Simulation summary

## reaction Co(CH2CHCH2)(CO)3(g) + 2 SiH4(g) → CoSi2(s) + CH3CHCH2(g) + 3 CO(g) + 7/2 H2(g)
r²SCAN+rVV10//rev-vdW-DF2 results
remark: this method missed its lab check, putting depositions too far uphill
reaction energy (electronic): 0.33 eV
Gibbs reaction energy at 200 °C, all gases at 1 bar each: -2.59 eV
Gibbs reaction energy at 300 °C, all gases at 1 bar each: -3.15 eV
Gibbs reaction energy at 400 °C, all gases at 1 bar each: -3.72 eV

## (0001)-oriented β-Si₃N₄ with 6.0 NH₂ and 6.0 NH surface species per nm², band of the rock of NH2 bonded to two Si (one mode per cell) at the reacting site after the step N-H* + MoF6 → N-MoF5* + HF, supercell cross-section 1.5 nm²
PBEsol results
remark: not checked against measurements; the product may have lower forms; less sure, as it couples to atoms that were held; rough, from few k-points
IR intensity per cell summed over both in-plane directions: 150 km/mol

## gas-phase reaction MoH2Cp2 + Si(OH)(OSiH3)3 → MoH(OSi(OSiH3)3)Cp2 + H2, second reactant: a molecular model of a lone silanol; surface modeled: silica
transition-state theory with Eckart tunneling on PW6B95-D3(BJ)//ωB97X-D3(BJ) results
remark: not checked against measurements
base-10 logarithm of the limiting high-pressure rate constant k∞ in cm³ molecule⁻¹ s⁻¹ at 100 °C: -35.9
base-10 logarithm of the limiting high-pressure rate constant k∞ in cm³ molecule⁻¹ s⁻¹ at 200 °C: -31.8
base-10 logarithm of the limiting high-pressure rate constant k∞ in cm³ molecule⁻¹ s⁻¹ at 300 °C: -29.0
base-10 logarithm of the limiting high-pressure rate constant k∞ in cm³ molecule⁻¹ s⁻¹ at 400 °C: -27.1

## amorphous SiBCN network in which 8% of the atoms are hydrogen (simulation cell Si₂₈B₂₄N₅₄C₈H₁₀), one CO molecule, bottleneck in one cell, ring of 4 Si + 4 B + 2 C + 6 N, center 1.84 Å from the closest atom of the pristine glass, closest contact d(O–H) = 1.88 Å
transition-state theory on r²SCAN+rVV10 results
remark: not checked against measurements; the glass is a bond-switching model; for the intact gas, which may also react with the glass; uncertain by an order of magnitude or more; a real film may be far more permeable
cell-specific log10 permeability (mol/(m s Pa), dilute gas, T = 200 °C): -25.7
cell-specific log10 permeability (mol/(m s Pa), dilute gas, T = 400 °C): -22.7